Calculated properties

LDA gives polar orthorhombic (Pca21) HfO2 with Ba on 3.12% of the cation sites and compensating vacancies on 1.56% of the O sites ((111) film at +2% biaxial strain, one quasi-random Hf31BaO63 cell) (remark: not checked against measurements) a lattice constant a of 5.246 Å, a lattice constant b of 5.022 Å and a lattice constant c of 5.053 Å.
r2SCAN+rVV10 predicts that the reaction Si-N + HF → Si-F + H-N of one molecule with one Si-N bond in non-crystalline SiCN hydrogenated to 39 at.% H (cell formula Si36N22C28H54) (for a single Si–N bond of 1.72 Å chosen as representative, the attacked Si having 3 N and 1 C nearest neighbours and the leaving N having 1 H and 2 Si, at 118° and 128° to the bond) (remark: the glass is a bond-switching model) has a zero-point correction to the energy of the molecule beside the bond before it reacts (relative to the free gas and the empty glass) of 0.05 eV and a zero-point correction to the reaction energy (from the free gas and the empty glass) of 0.13 eV.
r2SCAN+rVV10 gives Hf0.5Zr0.5O2 with the monoclinic P21/c structure and 37.5% cationic substitution by Sn (fully relaxed, single Sn12Hf10Zr10O64 SQS) (remark: the monoclinic phase is strongly distorted) a mean Born effective charge of Sn of 4.42 e, a mean Born effective charge of Hf of 5.21 e, a mean Born effective charge of Zr of 5.26 e and a mean Born effective charge of O of -2.46 e.
ωB97M-V/SMD//B3LYP-D4 gives the aqueous cleavage of the Hf-N bond of Hf(NH2)3-NHHf(NH2)3 (a cluster model of a nitrogen-rich nitride of Hf) by HCl (explicit solvation by 3 extra waters, 1 molar etchant in preassociated form, bond from metal to entering group formed first) (remark: this method missed its lab check; rough, as its top isn't a saddle; the metal has fewer neighbors than in many solids, so may react far more easily than its film; the metal may hold too few waters; ωB97M-V's barriers on metals are below measured ones; forms with a further bridge, which can be much lower, were left out) a gas-phase electronic part of the Gibbs energy barrier at 25 °C of 139.8 kJ/mol, a continuum solvation part of the Gibbs energy barrier at 25 °C of -70.9 kJ/mol, a zero-point part of the Gibbs energy barrier at 25 °C of -7.6 kJ/mol, a thermal enthalpy part of the Gibbs energy barrier at 25 °C of 1.0 kJ/mol and an entropic (-TΔS) part of the Gibbs energy barrier at 25 °C of -3.2 kJ/mol.
rev-vdW-DF2 gives CH2C* → CH2* + C* on Si-terminated tetragonal WSi2(112) (remark: the saddle has no imaginary mode on a rigid slab; the saddle is mainly another motion than the bond's breaking) a C-C distance in the transition state (breaking bond) of 2.54 Å, a net Bader charge on the adsorbate in the transition state of -2.87 e and a zero-point correction to the forward barrier of -0.08 eV.
DD-r2SCAN + one-dimensional multiphonon theory with HSE06 coupling predicts that Si-site Sb in β-silicon nitride (spin state with total moment 1 μB for defect charge -2 and 0 μB for defect charge -3) (remark: it has rearranged away from the named sites; one vibration describes it poorly; the repulsion is overstated; depends on where the coupling is taken; such values missed their lab check badly, and real capture can be far faster) has a direct multiphonon capture cross-section at 300 K (electron capture at charge -2) of 2.5e-19 cm².
PBE0-D3(BJ)/SMD//B3LYP-D4 predicts that Si–N bond cleavage by aqueous HF2⁻ in the silicon nitride cluster model Si(NH2)2F-NHSiH3 (with 4 extra explicit water molecules and 1 M etchant, via an associative route other than the lowest route identified) (remark: this method missed its lab check; ωB97M-V's Si-N barriers are far below those from measured etch rates) has a Gibbs energy barrier at 25 °C (largest rise from the reactants or any minimum reached first) of 48.0 kJ/mol.
r2SCAN+rVV10 gives the reaction O-H* + SiMe3(NHSiMe3) → O-SiMe3* + SiMe3(NH2) (first ligand exchange) on hydroxylated α-Al2O3 substrate, (0001) face, bridging OH site density 15.3 nm⁻² (lateral cell area of 1.37 nm²) (remark: not checked against measurements) an adsorption energy before reaction (negative if bound) of -0.79 eV, a reaction energy (from the separated reactants to the separated products) of -0.27 eV, a reaction energy (from the separated reactants to the separated products, at the best site found) of -0.41 eV, a reaction energy (from the separated reactants to the adsorbed products, before desorption) of -0.97 eV and a desorption energy of the gaseous product of 0.69 eV.
PBEsol predicts that the band of the O-H stretch of hydrogen-bonded OH bonded to Hf and Si (one mode per cell) at the reacting site before the step O-H* + O-HfCl3* → (O)2HfCl2* + HCl (earlier: HfCl4 binds at O-H and loses Cl as HCl) on amorphous SiO2 with 4.1 OH per nm² (1.5 nm² cell) (remark: not checked against measurements; one small patch, and a learned potential made the glass; rough, from few k-points) has an infrared intensity (per cell, summed over both in-plane directions) of 1500 km/mol.
PBEsol gives Na migration by the interstitial mechanism in zinc-blende GaP (F-43m) (path: the lowest for long-range travel, charge +1) (remark: a rival form or path lies close; not checked against measurements) a migration volume (positive if pressure raises the barrier) of 4.8 Å³, a slope of the migration barrier with tensile biaxial strain in the (001) plane of -28 meV/%, a slope of the migration barrier with tensile strain under uniaxial stress along [110] (minimum over orientations) of -46 meV/% and a slope of the migration barrier with tensile strain under uniaxial stress along [110] (maximum over orientations) of 18 meV/%.
PBE0-D3(BJ)//ωB97X-D3(BJ) gives the gas-phase dissociative electron attachment e⁻ + MoCpMe2 → MoMe2⁻ + Cp (remark: not checked against measurements; a ground state's spin is unsure) a thermochemical threshold energy at 0 K of 2.72 eV.
harmonic transition-state theory on r2SCAN+rVV10//rev-vdW-DF2 predicts that the reaction Ru(chd)(CO)3* → Ru(chd)(CO)2* + CO* on Ru(0001) precovered with 1.3 chd per nm² (1.59 nm² cell, chd: 1,3-cyclohexadiene) (remark: the same calculation in rev-vdW-DF2 missed its lab check on clean surfaces' barriers; the search may have missed a lower arrangement of the layer; may be too fast, as any rise to the separated fragments isn't counted) has a log10 of the forward rate constant in s⁻¹ (200 °C) of 7.9, a log10 of the forward rate constant in s⁻¹ (300 °C) of 8.9, a log10 of the forward rate constant in s⁻¹ (400 °C) of 9.7 and a log10 of the reaction probability per collision from the gas (300 °C, if the layer doesn't block it) of 0.0.
transition-state theory on r2SCAN+rVV10 predicts that the reaction Ga-O + H2 → Ga-H + H-O of one molecule with one Ga-O bond in amorphous phase of InGaZnO4 (at one 2.11 Å bond picked as typical, with the attacked Ga bonded to 5 O, and the leaving O to 1 Zn, 2 In and 1 Ga at angles of 98°, 110° and 139° to the bond) (remark: not checked against measurements; a learned potential made the glass; other bonds change too; reducing the cations instead may be far more favourable; no tunnelling or back reaction) has a log10 of the prefactor in s⁻¹ (including the zero-point term, 25 °C) of 11.1, a log10 of the prefactor in s⁻¹ (including the zero-point term, 400 °C) of 11.6 and a log10 of the prefactor in s⁻¹ (including the zero-point term, 900 °C) of 11.7.
HSE06 on r2SCAN geometries predicts that an O atom (neighbours Ga at 1.95 Å (which has 4 O), Ga at 1.95 Å (3 O), Ga at 1.96 Å (5 O); 2.04 Å from the defect) at an O vacancy holding one H (charge -1; as H on metal; the missing O was bonded to 3 Ga; nearest metals Ga at 1.7 Å, Ga at 1.8 Å, Ga at 2.5 Å, Ga at 3.0 Å and Ga at 3.7 Å) in Ga2O3 (amorphous) (remark: such values missed their lab check; a learned potential made the glass; metals trap two of the electrons, and in HSE06 such forms are almost never as stable as charge +1) has a quadrupole coupling C_Q of ¹⁷O of 6.48 MHz and a field-gradient asymmetry η of 0.37.
HSE06 gives C on Si's site near the interface of SiO2 on the polar faces of 4H-SiC (0.8 Å into the 4H-SiC from interface 1, the Si face, (0001), of 4H-SiC against SiO2, at a site bonded to 3 C + 1 O) (remark: one site in one model; this method missed its lab check) an isotropic C-13 hyperfine coupling of the atom with the most spin (charge state -1) of 125.3 MHz.
RPBE on rescaled r2SCAN geometries predicts that an excess chlorine atom in a-Ti37Al27C36 (mean across supercells, equilibrium occupancy θ = 0.5 at the most stable site, ideal Cl2 gas) (remark: not checked against measurements; a site's energy may be too low, if the glass itself settled; a most stable site has a host atom moved to another place, and a lower one may have been missed; a learned potential made the glass) has a log10 of the gas pressure in bar (25 °C) of 3.7, a log10 of the gas pressure in bar (100 °C) of 4.8 and a log10 of the gas pressure in bar (400 °C) of 6.5.
optB88-vdW//rev-vdW-DF2 gives HfBr4 adsorbed on Si-terminated HfSi(210) (axes b < c < a) (remark: the same calculation in rev-vdW-DF2 missed its lab check) an adsorption energy (negative if bound) of -2.81 eV and a formation energy (against Hf(s), HBr(g) and H2(g)) of -8.61 eV.
r2SCAN (VASP) predicts that Al-site Cd at the (111) ISF in aluminum nitride (F-43m) (in the q = -1 charge state) has a Bader charge of Cd (on the site nearest the fault plane) of 0.9 e, a shortest Cd-N distance (on the site nearest the fault plane) of 2.158 Å, a displacement of Cd off its site (on the site nearest the fault plane) of 0.03 Å, a Bader charge of Cd (far from the fault) of 0.9 e, a shortest Cd-N distance (far from the fault) of 2.163 Å and a displacement of Cd off its site (far from the fault) of 0.01 Å.
r2SCAN gives Ti-substituted Pca2₁ Hf0.5Zr0.5O2, 6.25% of cation sites (in-plane lattice fixed to the polar phase's (001) plane at 0% biaxial strain, most stable orientation of this phase, one Hf15Zr15Ti2O64 special quasirandom structure) (remark: not checked against measurements) an energy relative to the polar Pca21 film of 0.0 meV per formula unit.
r2SCAN predicts that wurtzite-structure AlN with 8.33% of its cation sites occupied by La ((0001) thin film under -2% biaxial strain, one quasirandom Al44La4N48 supercell, monodomain state) (remark: not checked against measurements) has a piezoelectric constant e33 of 1.11 C/m², a piezoelectric constant e31 of -0.66 C/m², a piezoelectric constant e15 of -0.57 C/m² and a piezoelectric constant e31,f of a clamped film of -1.00 C/m².
PBEsol gives the band of the skeletal bend at Hf bonded to five F and O (mixed with the skeletal bend at Hf bonded to two F and four O; 2 modes per cell) on non-crystalline HfO2 with fluorine at an areal density of 6.7 atoms/nm² (A_cell = 1.2 nm²) (remark: not checked against measurements; one small patch, and a learned potential made the glass; less sure, as it couples to atoms that were held) an infrared intensity (per cell, field normal to the surface) of 25 km/mol.
r2SCAN predicts that a Ga atom (neighbours O at 1.83, 1.84, 1.85 and 1.89 Å; nearest metal Zn at 3.00 Å; 3.2 Å from the defect) at interstitial H (charge 0; as H on metal; nearest metals Zn at 1.7 Å, Zn at 1.8 Å, Ga at 3.2 Å, Ga at 3.3 Å and Ga at 3.3 Å) in amorphous Ga-Zn oxide (Ga:Zn = 1:1) (remark: a learned potential made the glass; the structure isn't a minimum in HSE06; this method's Ga and In couplings were 30 to 70% too small in two measured radicals; the isotropic part lacks core polarization; this form is never the stable one in HSE06) has an isotropic ⁶⁹Ga hyperfine coupling of -24.3 MHz, a principal ⁶⁹Ga hyperfine value (smallest in size) of -23.1 MHz, a principal ⁶⁹Ga hyperfine value (middle in size) of -24.3 MHz and a principal ⁶⁹Ga hyperfine value (largest in size) of -25.4 MHz.
DD-RSH-CAM gives interstitial H in zinc-blende GeSi (F-43m) (remark: this method missed its lab check) a transition level above valence band (+1/-1) of 0.44 eV and a transition level below conduction band (+1/-1) of 0.57 eV.
rev-vdW-DF2 gives Ni(CH3N(CH3)CH2C(CH3)O) adsorbed on Ni-terminated δ-Ni2Si(100) (axes b < a < c) a C-O bond length within the adsorbate of 1.30 Å and a C-N bond length within the adsorbate of 1.49 Å.
r2SCAN+rVV10 gives wurtzite-structure GaN with 33.3% of its cation sites occupied by Gd ((0001) epitaxial film, -2% biaxial strain, alloy modeled by one Ga32Gd16N48 SQS) (remark: not checked against measurements) an electromechanical coupling kt² of 3.1 %.
ωB97M(2)//PBE0-D3(BJ) predicts that the gas-phase reaction Al(CH3CH(CH2)CH3)Br2 → Al(CH3)Br2 + CH3CHCH2 (remark: the same calculation in ωB97M-V missed its lab check on main-group barriers) has an activation enthalpy at 298 K (one step) of 155.6 kJ/mol.
ωB97X-D3(BJ) predicts that gaseous SeH(SiH3)⁺ (doublet, cation of: hydrido(silyl)selenium) has a Se-H distance (center to ligand) of 1.474 Å, a Se-Si distance of 2.395 Å and a H-Se-Si angle of 94 degrees.
ωB97M-V/SMD//B3LYP-D4 gives the aqueous cleavage of the Si-N bond of Si(OPO(OH)2)(OH)2-NHSiH3 (a cluster model of nitride in phosphoric acid) by acid hydrolysis with H3O⁺ (3 extra explicit H2O, [etchant] = 1 M, associative pathway) (remark: this method missed its lab check; ωB97M-V's Si-N barriers are far below those from measured etch rates) a Gibbs energy barrier at 25 °C (largest rise from the reactants or any minimum reached first) of 22.9 kJ/mol, a log10 of the Eyring rate per bond in s⁻¹ (25 °C, 1 mol/L of etchant) of 8.8 and a log10 of the second-order Eyring rate constant per bond in L mol⁻¹ s⁻¹ (25 °C, dilute limit) of 8.8.
LAK on r2SCAN geometries gives an H atom (of a hydroxyl; nearest O at 0.975 and 1.88 Å; its O has Zn at 2.12 Å (which has 4 O), In at 2.22 Å (6 O), In at 2.38 Å (4 O)) at interstitial H (charge -1; as a hydroxyl; nearest metals Zn at 2.7 Å, Ga at 2.7 Å, Zn at 2.7 Å, In at 2.8 Å and In at 3.0 Å) in amorphous In-Ga-Zn-O (In:Ga:Zn = 4:2:3) (remark: such values missed their lab check, which had only other elements; a learned potential made the glass; metals trap two of the electrons, and in HSE06 such forms are almost never as stable as charge +1; includes a lasting rearrangement of the glass) a quadrupole coupling C_Q of ²H of 0.261 MHz and a field-gradient asymmetry η of 0.04.
r2SCAN+rVV10 gives the reaction Hf(NMe2)3* → Hf(NMe2)2* + NMe2* (further dissociation; following Hf(NMe2)4 → Hf(NMe2)3* + NMe2*; the grafted Hf is bonded to one N of the surface) on clean TiN(100) (lateral cell area of 1.16 nm²) (remark: not checked against measurements; its electronic state is in doubt; other bonds change too) a reaction energy of 0.70 eV.
transition-state theory on r2SCAN+rVV10 gives the reaction MoOCl4 → MoOCl4* (between the inhibitors) at a full inhibitor layer of butanethiol (bound by BuSH → C4H9S* + ½ H2; 5.9 per nm²) on bare Mo(110) slab (at a gas pressure of 10 Pa, in a 1.54 nm² simulation cell) (remark: not checked against measurements; each molecule is taken to wait as the bound ion; from a constrained structure, not a true saddle; the adsorbed precursor is ionized, so this holds only at about one per cell; the inhibitors move aside, over an unknown barrier; the top may be a constrained point on the way into the layer; with estimated vibrations) a log10 of the prefactor of the reaction from the adsorbed state in s⁻¹ (400 °C) of 12.2 and a log10 of the rate constant of the reaction from the adsorbed state in s⁻¹ (400 °C) of -5.1.
HSE06 on r2SCAN geometries predicts that a Ga atom (bonded to 4 O at 1.85 to 1.88 Å) in amorphous In-Ga-Zn-O (In:Ga:Zn = 1:3:2) (defect-free quenched configuration #5) (remark: such values missed their lab check; a learned potential made the glass; the sign means little, as η is near 1) has a quadrupole coupling C_Q of ⁷¹Ga of 12.4 MHz.